Computed values

crystal & symmetry & functional & result \\
\hline
monoclinic Pu1 S3 Tl3 & #11 & r2SCAN+rVV10 & conduction-band effective mass along b 0.26 mₑ; electron effective mass at 13° from the normal to the ab plane 0.30 mₑ; me* at 13° from a 0.65 mₑ \\
triclinic C8H8O4F2 & #2 & r2SCAN+rVV10 & electron mass 14° off the [1−11] direction 0.99 mₑ; electron mass 19° off the [111] direction 4.0 mₑ; electron mass 10° off the [10−1] direction 12 mₑ \\
triclinic C10H12N2NiO6S2 & #2 & r2SCAN+rVV10 & electron effective mass at 14° from the normal to the ab plane 4.6 mₑ; electron mass 16° off the [110] direction 7.8 mₑ; electron mass 11° off the [1−10] direction 25 mₑ \\
tetragonal Al2 Ba1 Te4 & #125 & r2SCAN+rVV10 & in-plane electron effective mass m*ab 0.34 mₑ; electron effective mass along the c axis 0.30 mₑ \\
Pb2CeFeO6 & R3 & r2SCAN+U & in-plane electron effective mass m*ab 4.1 mₑ; electron effective mass along the c axis 4.7 mₑ \\
Rb6Sn5I6F10 & C2/m & r2SCAN+rVV10 & conduction-band effective mass along b 0.093 mₑ; electron effective mass along the c axis 14 mₑ \\
monoclinic La2 O6 V1 Zn1 & #14 & r2SCAN+U & electron m* at 17° relative to the c axis 9.2 mₑ; conduction-band effective mass along b 14 mₑ; conduction-band effective mass 17° off the bc-plane normal 16 mₑ \\
triclinic C11H24N2O4 & #1 & r2SCAN+rVV10 & electron mass 14° off the [110] direction 3.5 mₑ; electron mass 25° off the [1−10] direction 25 mₑ \\